{"compound": "amorphous InGaZnO4 of low density (5.53 g/cm³)", "system": "Ga atom (bonded to 4 O; to 5 O without the defect; 2.55 Å from the defect) at an O vacancy holding one H (charge +1; as H on metal; the missing O was bonded to 1 In, 2 Ga and 1 Zn; nearest metals Ga at 1.7 Å, In at 2.5 Å, Ga at 2.6 Å, Zn at 2.7 Å and Ga at 3.4 Å)", "method": "DFT (r2SCAN)", "remark": "not checked against measurements; a learned potential made the glass; without the cell's charged background, about 0.2 eV higher per unit of positive charge; with the core hole its sign may differ", "initial-state Ga 1s binding energy relative to the average for gallium in the defect-free film [eV]": -0.72, "initial-state ΔBE(Ga 1s) vs. the same atom without the defect [eV]": -0.65}